First-principles data

transition-state theory on r2SCAN+rVV10 (no better than guessing on published processes) run on clean Ru(0001) compared with amorphous SiO₂ with an OH density of 4.1 nm⁻², initial uptake of tricarbonyl(trimethylenemethane)ruthenium after the inhibitor butanal (100 Pa; a full layer wherever it stays), precursor gas at 10 Pa (remark: this method missed its lab check on sticking probabilities; first steps on ideal surfaces, not a film's selectivity; one patch of a glass that a learned potential made; the limits are for a further step that takes 1 s or no time; the reference surface relaxed to a lower form; the slab has a lower form; this approach missed its lab check on selectivity; uptake on Ru(0001) may be too high) finished: lower bound on log10 of the ratio of uptake rates, Ru(0001) to SiO₂, at 250 °C = -2.6, lower bound on log10 of the ratio of uptake rates, Ru(0001) to SiO₂, at 350 °C = -2.1, upper limit of log10 of the uptake rate on Ru(0001) over that on SiO₂ at 250 °C = -1.1, upper limit of log10 of the uptake rate on Ru(0001) over that on SiO₂ at 350 °C = 1.2